1. Ag4CuIn(11-20) surface (P3m1), 5.9 Å thick film: AM05 (remark: doubtful) DOS within ~0.2 eV of EF 0.374 states/eV per atom
2. La2Pd2In (P4/mbm), neutral La-on-Pd antisite, 30-atom cell: vdW-DF DOS within ~0.4 eV of EF 0.738 states/eV per atom
3. Te5S (P1): HSE06+D3(BJ) average electron effective mass 0.11 m_0
4. Hf3ZrTi2S4Se8 (P1): rVV10 formation energy -1.34 eV atom⁻¹